DFT results

La<sub>2</sub>CoPtGa<sub>4</sub>Al<sub>8</sub> (No. 139) / PBEsol / lowest ω<sub>opt</sub>(Γ) (< 0 if imaginary): 82.78 cm^-1
HgInGa<sub>4</sub>Se<sub>8</sub> (No. 111) / PBEsol / lowest ω<sub>opt</sub>(Γ) (< 0 if imaginary): 32.08 cm^-1
Mn<sub>2</sub>Li<sub>3</sub>Au<sub>3</sub> (No. 47) / MACE-MPA-0 (machine-learned potential) (remark: not the ground state) / lowest ω<sub>opt</sub>(Γ) (< 0 if imaginary): 14.22 cm^-1
FeNiAg<sub>2</sub> (No. 99) / PET-OMat-S (machine-learned potential) / lowest ω<sub>opt</sub>(Γ) (< 0 if imaginary): 83.34 cm^-1
Ca<sub>2</sub>NiO<sub>3</sub>Br (No. 129) / rVV10 / lowest ω<sub>opt</sub>(Γ) (< 0 if imaginary): 45.92 cm^-1
UAsTe (No. 129), (001)-plane biaxial strain: +4.5%, cell clamped out of plane / MACE-MPA-0 (machine-learned potential) / lowest ω<sub>opt</sub>(Γ) (< 0 if imaginary): 51.56 cm^-1
MgZnPt3Si (R3m) / PET-OMAD-S (machine-learned potential) / lowest ω<sub>opt</sub>(Γ) (< 0 if imaginary): -62.33 cm^-1
Ca<sub>2</sub>Ag (No. 189) / PET-OMAD-S (machine-learned potential) / lowest ω<sub>opt</sub>(Γ) (< 0 if imaginary): 54.84 cm^-1
TiNi<sub>5</sub> (No. 216) / EAM (force field) / lowest ω<sub>opt</sub>(Γ) (< 0 if imaginary): 29.05 cm^-1
SiHBr<sub>3</sub> (No. 173) / HSE06+D3 / lowest ω<sub>opt</sub>(Γ) (< 0 if imaginary): 21.71 cm^-1
CaSnCl<sub>6</sub> (No. 149) / MACE-MPA-0 (machine-learned potential) / lowest ω<sub>opt</sub>(Γ) (< 0 if imaginary): 56.20 cm^-1
HfNi<sub>6</sub>Sb (No. 123) / SevenNet-l3i5 (machine-learned potential) / lowest ω<sub>opt</sub>(Γ) (< 0 if imaginary): 97.77 cm^-1
CoPTe (No. 198) / PBEsol / lowest ω<sub>opt</sub>(Γ) (< 0 if imaginary): 116.7 cm^-1 / optical birefringence (extraordinary minus ordinary): 0.000
Cd3Hg2Te5 (Imm2) / PET-OMAD-S (machine-learned potential) / lowest ω<sub>opt</sub>(Γ) (< 0 if imaginary): 10.96 cm^-1
Cr<sub>3</sub>BP (No. 63) / SevenNet-0 (machine-learned potential) (remark: doubtful: it relaxed to a cell whose proportions differ from the given one's by over 8%) / lowest ω<sub>opt</sub>(Γ) (< 0 if imaginary): 90.45 cm^-1
C6H2B2Cl2O4 (P-1), at 4 GPa / rVV10 / lowest ω<sub>opt</sub>(Γ) (< 0 if imaginary): 98.29 cm^-1
In<sub>2</sub>Ga<sub>2</sub>SSe<sub>5</sub> (No. 8) / PET-MAD-S 1.6+D3(BJ) (machine-learned potential) / lowest ω<sub>opt</sub>(Γ) (< 0 if imaginary): -67.51 cm^-1
Pd3Ag2Cu2 (C2/m) / r2SCAN / lowest ω<sub>opt</sub>(Γ) (< 0 if imaginary): 91.50 cm^-1
Hf<sub>2</sub>Ti<sub>2</sub>Ge<sub>3</sub> (No. 12) / MACE-MPA-0 (machine-learned potential) / lowest ω<sub>opt</sub>(Γ) (< 0 if imaginary): 64.87 cm^-1
Mg<sub>3</sub>Hg<sub>3</sub>Se<sub>2</sub>Te<sub>4</sub> (No. 156) / PBEsol / lowest ω<sub>opt</sub>(Γ) (< 0 if imaginary): 16.39 cm^-1
TaRuCoAl (Pmmm) / SOGGA / lowest ω<sub>opt</sub>(Γ) (< 0 if imaginary): 148.6 cm^-1
Fe<sub>2</sub>MnNi<sub>5</sub> (No. 47) / SevenNet-0 (machine-learned potential) / lowest ω<sub>opt</sub>(Γ) (< 0 if imaginary): 113.5 cm^-1
Ti<sub>5</sub>WMn<sub>4</sub> (No. 123) / HSE06 / lowest ω<sub>opt</sub>(Γ) (< 0 if imaginary): -89.26 cm^-1
RhCu<sub>5</sub> (No. 12) / PET-OMat-S (machine-learned potential) / lowest ω<sub>opt</sub>(Γ) (< 0 if imaginary): 124.8 cm^-1